{"compound": "cobalt aluminum silicide (Co2Al2Si)", "space_group": "C2/m", "method": "HSE12", "near-Fermi-level density of states (DOS, window half-width ≈ 0.4 eV) [states/eV per atom]": 0.376}